First-principles data

We ran r²SCAN on rhombohedral BeK₂Rb₂P₂ [R3m, no. 160] and found that its mean atomic volume is 34.3 Å³/atom. We ran r²SCAN+rVV10 on trigonal Zn₃MgS₃Te [P3m1, no. 156] and found that its directionally averaged hole effective mass (harmonic mean) is 0.328 mₑ. When tetragonal Mo₄TiNb₃ [P4/mmm, no. 123] is calculated with r²SCAN (remark: without LO-TO splitting), the highest Γ-point phonon frequency is 277 cm⁻¹. When CaLa2PtAl3Ge2 [Amm2] is calculated with rev-vdW-DF2, the mean atomic volume is 22.3 Å³/atom. When orthorhombic B₅PAsSb₃ [Imm2, no. 44] (under 1 GPa) is calculated with GGA-PBEsol, the mean atomic volume is 15.5 Å³/atom. When tetragonal AlRhMo [I4mm, no. 107] is calculated with r²SCAN-L, the mean atomic volume is 14.3 Å³/atom. When ZnNi4AlP [P4/mmm] is calculated with r²SCAN, the bulk resistivity at room temperature is 15.5 μΩ·cm. We ran r²SCAN+rVV10 on NaSnAs [P63mc] and found that its m_e* is 0.26 mₑ.